DFT results

Crystal & Space group & System & Functional & Result \\
\hline
(110)-oriented Ge1 Ni1 Pd1 Si1 surface & Pmm2 & d$_{slab}$ = 9.3 Å & PBEsol & average nearest-neighbor distance ⟨d$_{NN}$⟩ 2.396 angstrom; slab thickness between the outermost nuclei 7.200 angstrom; shortest interatomic distance 2.335 angstrom \\
ordered AlP$_{0.5}$As$_{0.5}$ & R3m & - & RPBE & directionally averaged hole effective mass (harmonic mean) 0.293 m₀ \\
ordered Hf$_{0.25}$Zr$_{0.25}$Ti$_{0.5}$O$_{2}$ & I$\bar{4}$m2 & neutral Hf-on-Ti antisite (Hf$_{\mathrm{Ti}}$) (site 2 of 2), periodic cell with 36 atoms & PBEsol & mean radial displacement of the defect's first coordination shell (positive outward) 0.100 angstrom; largest displacement of a host atom 0.108 angstrom \\
ordered Al$_{0.25}$Ga$_{0.75}$As$_{0.75}$Sb$_{0.25}$ & Pmm2 & - & PBEsol & V/N 24.1 Å³/atom \\